{"formula": "InGaZnO₄ (amorphous, quench rate = 3 K/ps)", "case": "H atom (neighbours Zn at 1.66 Å (which has 3 O), Zn at 1.76 Å (4 O); nearest O at 2.66 and 2.73 Å) at an O vacancy holding one H (charge -1; as H on metal; the missing O was bonded to 1 In, 1 Ga and 1 Zn; nearest metals In at 1.7 Å, Ga at 1.8 Å, Zn at 2.1 Å, Zn at 2.8 Å and Ga at 3.1 Å)", "xc": "LAK on r2SCAN geometries", "remark": "such values missed their lab check, which had only other elements; a learned potential made the glass; metals trap two of the electrons, and in HSE06 such forms are almost never as stable as charge +1", "²H NMR quadrupolar coupling parameter C_Q [MHz]": -0.042, "EFG asymmetry parameter η": 0.79}